Computed values

Compound, Space group, Functional, Shear modulus (Hill average) [GPa], Young's modulus (Hill average) [GPa], Elastic constant C11 [GPa], Elastic constant C12 [GPa], Elastic constant C13 [GPa], Elastic constant C33 [GPa]
Rh2Co3, I4/mmm, SevenNet-0 (machine-learned potential), 67.36, 184.4, 369.3, 157.1, 208.6, 246.9
Cu2 Mg1 Se4 Sn1, P-42m, PBEsol, 20.28, 54.76, 77.45, 53.40, 52.02, 77.25